| formula | system | theory | remark | change in ionization potential relative to the bare film (from the bulk VBM, averaged over both surfaces) [eV] |
|---|---|---|---|---|
| freestanding HfO2 membrane with (100) faces and 6 cation layers, derived from the polar oIII polymorph (Pca2_1) | c as the polar axis, uptake of 2 H2O per surface in a 25 Å² cell | one-shot HSE06 on r2SCAN+rVV10 orbitals and geometries | not checked against measurements; sensitive to the arrangement of H | -1.81 |
| freestanding Hf0.5Zr0.5O2 membrane with (101) faces and 4 cation layers, derived from the polar oIII polymorph (Pca2_1) | polar along c, Hf and Zr ordered in alternate layers, positive face carrying 1 extra OH⁻ and negative face 1 extra H⁺ per 37 Å² | one-shot HSE06 on r2SCAN+rVV10 orbitals and geometries | not checked against measurements; sensitive to the arrangement of H | -0.10 |